Formula	Symmetry	Theory	Remark	Average nearest-neighbor distance at the 7-coordinate Al site [Å]
NiAl2Se4 (nickel aluminum selenide)	C2/m, monoclinic	r2SCAN	not the ground state; doubtful	2.634